{"formula": "Ag2HgGeTe4", "sg": "I-4", "xc": "r2SCAN", "density [g/cm³]": 6.42, "energy above competing phases [meV/atom]": -10, "cohesive energy [eV/atom]": 2.52}
{"formula": "CaCu6Ge2", "sg": "P4/mmm", "xc": "PBEsol", "density [g/cm³]": 7.22, "energy above competing phases [meV/atom]": 48, "states at Fermi level [per eV per atom]": 0.30}
{"formula": "Zn2Ge2AsP3", "sg": "C2", "xc": "r2SCAN+rVV10", "density [g/cm³]": 4.54, "energy above competing phases [meV/atom]": 3, "cohesive energy [eV/atom]": 3.41}
{"formula": "Hf3PSe3", "sg": "Pm-3m", "xc": "r2SCAN+rVV10", "density [g/cm³]": 9.07, "energy above competing phases [meV/atom]": 179, "cohesive energy [eV/atom]": 5.85, "states at Fermi level [per eV per atom]": 0.38}
{"formula": "AgCO3", "sg": "C2/c", "xc": "r2SCAN", "density [g/cm³]": 4.78, "energy above competing phases [meV/atom]": 7, "cohesive energy [eV/atom]": 4.72}
{"formula": "Sc4Co4Ge7", "sg": "I4/mmm", "xc": "r2SCAN", "density [g/cm³]": 6.78, "energy above competing phases [meV/atom]": -9, "cohesive energy [eV/atom]": 4.71, "states at Fermi level [per eV per atom]": 0.51}
{"formula": "NaInCl4", "sg": "P2/c", "xc": "r2SCAN+rVV10", "density [g/cm³]": 3.13, "energy above competing phases [meV/atom]": 16, "cohesive energy [eV/atom]": 3.16}
{"formula": "Ti3RhC2", "sg": "P63/mmc", "xc": "r2SCAN", "density [g/cm³]": 6.32, "energy above competing phases [meV/atom]": 50, "cohesive energy [eV/atom]": 6.68, "states at Fermi level [per eV per atom]": 0.31}